Simulation summary

formula	space group	system	functional	remark	result
reaction 5 Al(C2H5)3(g) + 4 Ti(CH3)Cl3(g) → TiAl(s) + 4 Al(C2H5)2(CH3)(g) + 3 TiCl4(g) + 7/2 C2H4(g) + 7/2 C2H6(g)	-	-	rev-vdW-DF2	this method missed its lab check, putting depositions too far uphill	E_elec(products) − E_elec(reactants) -0.38 eV; reaction free energy at 200 °C with each gas at 1 bar -3.49 eV; reaction free energy at 300 °C with each gas at 1 bar -4.11 eV; reaction free energy at 400 °C with each gas at 1 bar -4.71 eV
AlN	P63mc	inversion domain boundary of the type IDB* on (10-10), with 2×10²⁰ free holes per cm³	r²SCAN	-	expansion normal to the fault plane 0.029 angstrom
N2O on W(110)	-	-	rev-vdW-DF2	this method missed its lab check on binding energies; some starts fell apart, so it may be short-lived	G_ads (harmonic), 10 Pa, 200 °C 0.37 eV; G_ads (harmonic), 10 Pa, 300 °C 0.59 eV; G_ads (harmonic), 10 Pa, 400 °C 0.80 eV
amorphous In-Ga-Zn-O (In:Ga:Zn = 1:3:6)	-	Ga atom (bonded to 4 O; 3.89 Å from the defect) at an O vacancy (charge +2; the missing O was bonded to 1 Ga and 3 Zn; nearest metals Zn at 2.2 Å, Ga at 2.5 Å, Zn at 2.6 Å, Zn at 2.7 Å and Zn at 3.4 Å)	HSE06 on r2SCAN geometries	such values missed their lab check; a learned potential made the glass	C_Q(⁷¹Ga) 17.1 MHz
the Σ31 (7-32)[11-2] symmetric tilt grain boundary in diamond-cubic Si	-	-	PBEsol	from thin grains and few k-points, so it can be tenths of an eV off; may depend on the cell's size	highest occupied level relative to the bulk valence band maximum -0.14 eV; lowest empty level relative to the bulk CBM 0.18 eV
amorphous In-Ga-Zn-O (In:Ga:Zn = 1:3:2)	-	O atom (bonded to 1 In, 1 Ga and 2 Zn at 1.96 to 2.28 Å), pristine, quenched model 1	LAK on r2SCAN geometries	such values missed their lab check; a learned potential made the glass; the sign means little, as η is near 1	¹⁷O quadrupole coupling C_Q (eQV_zz/h) -2.09 MHz
FE o-phase HfO2 (Pca2_1) containing substitutional Al (12.5% of cations, filling adjacent bc cation planes in turn) and compensating O vacancies (3.12% of O sites)	-	Hf28Al4O62 supercell, zero stress	r2SCAN+rVV10	not checked against measurements	⟨ε∞⟩ 4.48
gas-phase reaction SiMe(OMe)3 + NH3 → SiMe(NH2)(OMe)2 + MeOH	-	-	transition-state theory on r2SCAN-D4//PBE0-D3(BJ)	not checked against measurements; the barrier from the reactants' complex may be much higher	log10 of the pseudo-first-order rate constant in s⁻¹ at 100 Pa of co-reactant and 200 °C -11.2; log10 of the pseudo-first-order rate constant in s⁻¹ at 100 Pa of co-reactant and 300 °C -8.9; log10 of the pseudo-first-order rate constant in s⁻¹ at 100 Pa of co-reactant and 400 °C -7.2